Calculated properties

LaSe(100)/InP(110) interface by r2SCAN+rVV10 with HSE06 band edges (remark: this method failed a lab check: a barrier's change between two metals on one substrate) → electron barrier 0.16 eV, hole barrier 1.22 eV
Pd deposited on AlN(10-10) by r2SCAN with HSE06 band edges (remark: this method failed its lab check) → electron barrier 3.59 eV, hole barrier 2.02 eV
PtGe(001)/ZrOS(100) interface by r2SCAN+rVV10 with HSE06 band edges (remark: this method failed a lab check: a barrier's change between two metals on one substrate) → electron barrier 1.14 eV, hole barrier 2.34 eV
VS₂–ML WSSe (S side down) interface by r2SCAN+rVV10 with HSE06 band edges (remark: this method failed a lab check: a barrier's change between two contacts, against spectra) → electron barrier 1.423 eV, hole barrier 0.507 eV